Formula & System & Method & Remark & Result \\
\hline
Si$_{0.5}$Ge$_{0.5}$(100) with Si–OH and Ge–H on every dimer, alternating between the two sides of the row & etch step (*Ge)2(*GeH)Si(OH) + HF(g) + HF(g) → (*Ge)2(*GeH)SiF + HF(g) + H2O(g) (HF replacing OH, with a second HF as the proton's relay), 1.22 nm² slab cell, reaction at the Si with starting bonds of 1.66 Å to O and 2.39, 2.39 and 2.46 Å to Ge, of which the 1.66 Å one is cleaved & rev-vdW-DF2//r2SCAN+rVV10 & r2SCAN+rVV10 missed its lab check on barriers; one random arrangement of the alloy & energy barrier from the adsorbed reactants to the transition state 0.74 eV; transition state energy E$_{TS}$ referenced to the free reactants -0.42 eV; E$_a$,rev (from adsorbed products) 0.79 eV; largest forward energy span between any two states of the reaction profile, including desorption 0.86 eV \\
bare anatase TiO2(101) & ligand transfer O* + Hhfac → O-H* + hfac*, which hands hfac to a top Ti atom (originally bonded to 5 O), 1.55 nm² cell & r2SCAN+rVV10 & not checked against measurements & intrinsic activation energy (relative to the adsorbed reactant) 0.04 eV; apparent activation barrier relative to the separated reactants -1.08 eV; barrier height for the reverse reaction 0.18 eV; largest cumulative energy rise between any state and a later one on the reaction pathway 0.04 eV \\
bare (100) face of TiN & reaction RuO4 → RuO3* + O* at a full inhibitor layer of HCOOH (bound by HCOOH → CHO2* + ½ H2; 5.6 per nm²), in-plane cell area 1.78 nm² & optB88-vdW//r2SCAN+rVV10 & not checked against measurements; its electronic state is in doubt; the adsorbed precursor is ionized, so this holds only at about one per cell & E$_a$ from the adsorbed state 0.79 eV \\
clean Si(001)-(2×1) apart from the reaction site & reaction H* + H* → H2(g) (recombinative desorption) at facing atoms of two dimer rows (Si-H and Si-H), in-plane supercell area 2.36 nm² & rev-vdW-DF2//r2SCAN+rVV10 & r2SCAN+rVV10 missed its lab check on barriers; a bare dimer is flat rather than buckled in some state; a spin crossing wasn't calculated; a state with two lone dangling bonds may have a lower, spin-polarized form; its electronic state is in doubt & ΔE‡ 2.27 eV; E$_a$,rev (from adsorbed products) 0.37 eV \\
bare monoclinic HfO2(-111) & etch step CH3Cl(g) → CH3 (on 1 O) + Cl (on 1 Hf) (CH3Cl breaking its C-Cl bond), 1.31 nm² cell & HSE06-D3(BJ)//r2SCAN+rVV10 & not checked against measurements & intrinsic activation energy (relative to the adsorbed reactant) 1.43 eV; apparent activation barrier relative to the separated reactants 0.64 eV; barrier height for the reverse reaction 2.60 eV; largest cumulative energy rise between any state and a later one on the reaction pathway 1.43 eV \\
clean Ir(111) surface & reaction HfCl4 → HfCl3* + Cl*, in-plane cell area 1.02 nm² & optB88-vdW//r2SCAN+rVV10 & r2SCAN+rVV10 missed its lab check on barriers & E$_a$ from the adsorbed state 0.42 eV; ΔE$_{TS}$ (vs. separated reactants) -1.29 eV \\
β-Si3N4(0001) with 6.0 NH2 and 6.0 NH per nm² & reaction N-H* + W(NtBu)2(NMe2)2 → N-W(NtBu)2(NMe2)* + HNMe2 (first ligand exchange), 1.50 nm² cell & rev-vdW-DF2//r2SCAN+rVV10 & r2SCAN+rVV10 missed its lab check on barriers & activation barrier from the adsorbed state 0.99 eV; relative energy of the transition state (zero = separated reactants) 0.31 eV; E$_a$,rev (from adsorbed products) 0.65 eV; maximum uphill energy along the full pathway through desorption, from any state to any later one 0.99 eV \\
hydroxylated MgO(111), with 13.1 bridging OH per nm² & reaction OH* + CF3COOH → O2CCF3* + H2O (surface group's replacement), 0.91 nm² cell & r2SCAN+rVV10 & not checked against measurements; a barrierless path may exist; a higher saddle may lie on the way; a lower path may exist; the saddle covers only a later part of the step; the saddle may be that of another motion & activation barrier relative to the start of the reaction pathway 1.02 eV; relative energy of the transition state (zero = separated reactants) -0.24 eV; activation energy of the reverse reaction starting from an intermediate 1.12 eV \\